Computed values

PBE+D3(BJ) gives Ge$_3$Si$_3$N$_8$ (C2) a theoretical minimum direct band gap of 3.296 eV. LDA gives Cd$_2$ZnSeTe$_2$ (Imm2) (shear strain of +2.25% between the [010] and [001] directions) a theoretical minimum direct band gap of 0.505 eV. rev-vdW-DF2 predicts that W$_2$SSe$_2$Te (Cm) (shear strain of +1.2% between the [001] and [010] directions) has a theoretical minimum direct band gap of 1.179 eV. HSE06@PBE predicts that Zn$_4$Ta$_2$O$_9$ (P$\bar{3}$c1) has a theoretical minimum direct band gap of 5.141 eV. HSE06@PBE gives SiGe$_5$P$_8$ (Cc) a theoretical minimum direct band gap of 0.423 eV. GW (G0W0@PBEsol) gives HfZr2O6 (I4/mmm) a theoretical minimum direct band gap of 5.268 eV. r2SCAN gives AlIn$_2$GaAs$_4$ (P$\bar{4}$2m) (uniaxially strained by +1.6% along [001]) a theoretical minimum direct band gap of 0.665 eV. HSE06@PBE gives Ag$_2$SnWO$_6$ (R$\bar{3}$) a theoretical minimum direct band gap of 3.822 eV. HSE06@PBE gives B3 ZnO a theoretical minimum direct band gap of 2.436 eV. Measurements on it find a band gap of 3.27 eV (zinc blende). PBEsol+D3(BJ)+SOC predicts that Cd5ZnSSe5 (Cm) has a theoretical minimum direct band gap of 0.423 eV. HSE06 gives a sheet of GaTe (+1.6% biaxial strain in its plane) a theoretical minimum direct band gap of 2.029 eV. HSEsol gives BaTiO$_3$ (C222$_1$) (biaxial ε$_∥$ = +2.4%, (001) plane) a theoretical minimum direct band gap of 3.455 eV. When unstrained BaTiO3 (tetragonal, P4mm) is measured, the smallest direct gap is 3.05 eV (single crystal, 298 K, from k^2 extrapolation, optical absorption edge). HSE06@PBE predicts that orthorhombic ordered Ba0.5Sr0.5HfO3 (#25) (+3% biaxial strain in the (100) plane) has a theoretical minimum direct band gap of 5.667 eV. LDA gives SnSi4Ge5 (I-4m2) (+1% uniaxial strain along [110], other dimensions held) a theoretical minimum direct band gap of 0.177 eV. r2SCANh gives GeSn$_3$S$_5$Se$_3$ (Pm) a theoretical minimum direct band gap of 1.333 eV. GW (G0W0@PBE) gives InGaS$_2$ (R3m) a theoretical minimum direct band gap of 1.873 eV.